Calculated properties

Calculations on the 99Ru Mössbauer spectrum of La4RuSn8 (Pmm2) with r2SCAN yield a Ru Mössbauer shift δ (w.r.t. Ru metal) of -0.48 mm/s, a Ru Mössbauer quadrupole coupling constant e²qQ of -0.23 mm/s, a principal EFG component V_zz at the Ru site of -2.94 ×10²¹ V/m² and an EFG asymmetry parameter η at the Ru site of 0.22.
With r2SCAN, we obtain for the 99Ru Mössbauer spectrum of TaFeRu2 (P4/mmm) a Ru Mössbauer shift δ (w.r.t. Ru metal) of -0.13 mm/s, a Ru Mössbauer quadrupole coupling constant e²qQ of -0.23 mm/s, a principal EFG component V_zz at the Ru site of -3.01 ×10²¹ V/m² and an EFG asymmetry parameter η at the Ru site of 0.00.
Calculations on the 99Ru Mössbauer resonance in Hf₂RuPt (Cmcm) with r2SCAN yield a Ru Mössbauer shift δ (w.r.t. Ru metal) of -0.15 mm/s, a Ru Mössbauer quadrupole coupling constant e²qQ of -0.43 mm/s, a principal EFG component V_zz at the Ru site of -5.59 ×10²¹ V/m² and an EFG asymmetry parameter η at the Ru site of 0.01.
With r2SCAN, we obtain for the 99Ru Mössbauer resonance in La₂NiRu (Amm2) a Ru Mössbauer shift δ (w.r.t. Ru metal) of 0.06 mm/s, a Ru Mössbauer quadrupole coupling constant e²qQ of 0.28 mm/s, a principal EFG component V_zz at the Ru site of 3.67 ×10²¹ V/m² and an EFG asymmetry parameter η at the Ru site of 0.54.
With r2SCAN+rVV10, we obtain for the 99Ru Mössbauer resonance in MnRuSb₆ (C2/m) a Ru Mössbauer shift δ (w.r.t. Ru metal) of -0.46 mm/s, a Ru Mössbauer quadrupole coupling constant e²qQ of -0.10 mm/s, a principal EFG component V_zz at the Ru site of -1.27 ×10²¹ V/m² and an EFG asymmetry parameter η at the Ru site of 0.76.
Calculations on the 99Ru Mössbauer resonance in Sc₄RuAl (F4̄3m) with r2SCAN yield a Ru Mössbauer shift δ (w.r.t. Ru metal) of 0.29 mm/s, a Ru Mössbauer quadrupole coupling constant e²qQ of 0.45 mm/s, a principal EFG component V_zz at the Ru site of 5.81 ×10²¹ V/m² and an EFG asymmetry parameter η at the Ru site of 0.00.
With r2SCAN, we obtain for the 99Ru Mössbauer resonance in Ni₉RuGa₂ (P4/mmm) a Ru Mössbauer shift δ (w.r.t. Ru metal) of -0.03 mm/s, a Ru Mössbauer quadrupole coupling constant e²qQ of 0.12 mm/s, a principal EFG component V_zz at the Ru site of 1.55 ×10²¹ V/m² and an EFG asymmetry parameter η at the Ru site of 0.00.
Calculations on the 99Ru Mössbauer resonance in Ti₆RuSn₂ (P6̄2m) with r2SCAN yield a Ru Mössbauer shift δ (w.r.t. Ru metal) of 0.30 mm/s, a Ru Mössbauer quadrupole coupling constant e²qQ of 1.11 mm/s, a principal EFG component V_zz at the Ru site of 14.4 ×10²¹ V/m² and an EFG asymmetry parameter η at the Ru site of 0.00.
With r2SCAN, we obtain for the 99Ru Mössbauer resonance in NdRu₄Sb₁₂ (Im3̄) a Ru Mössbauer shift δ (w.r.t. Ru metal) of -0.50 mm/s, a Ru Mössbauer quadrupole coupling constant e²qQ of 0.45 mm/s, a principal EFG component V_zz at the Ru site of 5.86 ×10²¹ V/m² and an EFG asymmetry parameter η at the Ru site of 0.00.
With r2SCAN, we obtain for the 99Ru Mössbauer resonance in Ba₂NpRuO₆ (Fm3̄m) a Ru Mössbauer shift δ (w.r.t. Ru metal) of -0.35 mm/s and a Ru Mössbauer quadrupole coupling constant e²qQ of 0.00 mm/s.
Calculations on the 99Ru Mössbauer resonance in RuO₂F (Pnna) with r2SCAN yield a Ru Mössbauer shift δ (w.r.t. Ru metal) of -0.05 mm/s, a Ru Mössbauer quadrupole coupling constant e²qQ of -0.81 mm/s, a principal EFG component V_zz at the Ru site of -10.5 ×10²¹ V/m² and an EFG asymmetry parameter η at the Ru site of 0.48.
Calculations on the 99Ru Mössbauer resonance in LaRu₂SiP (I4mm) with r2SCAN yield a Ru Mössbauer shift δ (w.r.t. Ru metal) of -0.37 mm/s, a Ru Mössbauer quadrupole coupling constant e²qQ of 0.21 mm/s, a principal EFG component V_zz at the Ru site of 2.65 ×10²¹ V/m² and an EFG asymmetry parameter η at the Ru site of 0.28.